## Ti5Mo5Ge3Si3 (Cm), Hf substituting for Ti (next to 2 Ge, 2 Mo, 3 Si and 4 Ti), 1 in 10
HSE06 results
density of states within about 0.4 eV of the Fermi level: 0.398 states/eV per atom

## Ga₅P₃Se₃ (Pm), As_Se defect (2-fold site), 1-in-9 replacement
r2SCAN results
theoretical widest gap near the Fermi level: 0.871 eV
theoretical gap between filled and empty levels: 0.000 eV

## Al₂Pd₄YCa(112̄0) surface (P6̄m2), 10.8 Å thick layer
HSE12s results
density of states within about 0.2 eV of the Fermi level: 0.459 states/eV per atom

## SnPb₄Se₂Te₃ (Imm2)
r²SCAN+rVV10 results
remark: doubtful
hole mass (harmonic mean over directions): 0.105 m_e

## AlCo₂Fe₂(101̄1) surface (R3̄m), 9.9 Å thick layer
TM results
density of states within about 0.2 eV of the Fermi level: 0.609 states/eV per atom
spin polarisation near the Fermi level: -30.13 %
largest spin moment on one atom: 2.844 μB

## VNb₂HfN₄ (P3m1), Va_Nb⁰ defect (site 1 of 2), 32 atoms per supercell
HSE06 results
density of states within about 0.4 eV of the Fermi level: 0.243 states/eV per atom

## Rb₅H₃Cl₂(100) surface (C2/m), 18.7 Å thick layer
HSE03 results
theoretical smallest direct gap: 2.790 eV

## CdZn3Se4 (P-4m2), S substituting for Se (next to 4 Zn), 1 in 16
r2SCAN results
lattice constant a: 4.060 Å
lattice constant c: 11.61 Å
mean distance from the doped site to its 4 nearest neighbours: 2.372 Å
change in volume per atom: -0.907 %